DFT results

| formula | system | theory | remark | result |
|---|---|---|---|---|
| surface step Ir(acac)3* → Ir(acac)2* + acac* on a slab of Ir(111) carrying 3.1 preadsorbed C₂H₅ per nm² | 1.61 nm² cell, acac: acetylacetonate | harmonic transition-state theory on r2SCAN+rVV10//rev-vdW-DF2 | the same calculation in rev-vdW-DF2 missed its lab check on clean surfaces' barriers; DFT didn't follow the whole path; may be too fast, as any rise to the separated fragments isn't counted | log10 of the forward rate coefficient in s⁻¹ at 200 °C -3.6; log10 of the forward rate coefficient in s⁻¹ at 300 °C -0.8; log10 of the forward rate coefficient in s⁻¹ at 400 °C 1.2 |
| reaction Ti(CH3)2(Cp)* → Ti(CH3)2* + (Cp)* on Si/Ti-terminated C54-TiSi2(131) (axes a < b < c) | - | harmonic transition-state theory on RPBE//rev-vdW-DF2 | a much lower path may exist; DFT didn't follow the whole path | log10 of the forward rate coefficient in s⁻¹ at 200 °C -2.9; log10 of the forward rate coefficient in s⁻¹ at 300 °C 0.0; log10 of the forward rate coefficient in s⁻¹ at 400 °C 2.0; base-10 logarithm of the per-site reverse rate constant in s⁻¹ at 300 °C and unit coverages -5.9 |